1. hexagonal BaCuAs (P6_3/mmc, No. 194): r²SCAN+rVV10 rms displacement along one axis at 0 K (Ba) 0.039 Å, rms displacement along one axis at 0 K (Cu) 0.048 Å, rms displacement along one axis at 0 K (As) 0.042 Å